Simulation summary

At the r²SCAN level, Se at the Mg position in wurtzite-stannite MgCu₂SiS₄ (1 out of 4) shows a calculated largest energy gap near the Fermi level of 1.302 eV and a calculated HOMO-LUMO energy gap ΔEHL of 1.302 eV. Measurements on undoped MgCu2SiS4 (orthorhombic, Pmn21) find a band gap of 3.2 eV.

At the WC level, a neutral Se vacancy (site 2 of 4) in Cd4ZnSe4Te [Cm] (30-atom cell, from the pure elements) (remark: doubtful: it includes the strain energy of another functional's geometry) shows a defect formation energy of 2.90 eV.

According to r²SCAN, AgCu₂ [I4/mmm] has a heat of formation of 0.09 eV per atom.

At the MS-PBEl level, a neutral vacancy on the Mo sublattice in Mo₆PtGa [Pm3̄] (32-atom supercell, elemental reference states) (remark: doubtful: it includes the strain energy of another functional's geometry) shows a defect formation energy of 2.99 eV.